PBE0-D3(BJ) on r2SCAN+rVV10 geometries gives one triplet O2 molecule in non-crystalline ZrO₂ (at one supercell's bottleneck, with a closest O–Zr contact of 2.12 Å and its centre 1.53 Å from the nearest atom of the empty host) (remark: not checked against measurements; a learned potential made the glass; bonds of the glass change; the search can miss sites where the gas takes an electron or reacts; for the intact gas, which may also react with the glass; the gas reacts beyond the saddle; a lower path may be missing; the gas is partly an ion, which semilocal DFT favours; some of the gas's spin passes to the glass) a barrier to diffusion (highest point of the easiest path through the glass, relative to the lowest site) of 3.12 eV.